Simulation summary

(0001)-oriented LaBiO₃ surface (space group R3̄), 9.9 Å thick
functional: SCAN
ionisation energy: 2.31 eV

Sc2Ni2In, (100) film, about 7 Å thick (on the ordered crystal's own axes), with Pd for the outermost Ni
functional: LDA
D(E) averaged from about 0.2 eV below to about 0.2 eV above EF: 0.716 states/eV per atom